{"compound": "amorphous HfO2 with 6.7 OH per nm²", "system": "reaction WCl5 → WCl4* + Cl*, 1.19 nm² cell", "method": "r2SCAN+rVV10", "remark": "one patch of a glass that a learned potential made; other bonds change too", "length of the W-O bond created by the reaction, measured in the product [angstrom]": 1.70, "length of the Cl-Hf bond created by the reaction, measured in the product [angstrom]": 2.56}
{"compound": "amorphous SiO2 with 4.1 OH per nm²", "system": "reaction O-H* + WF6 → O-WF5* + HF (first ligand exchange), 1.45 nm² cell", "method": "r2SCAN+rVV10", "remark": "one patch of a glass that a learned potential made", "post-reaction bond distance R(W-O) of the newly formed bond [angstrom]": 1.87}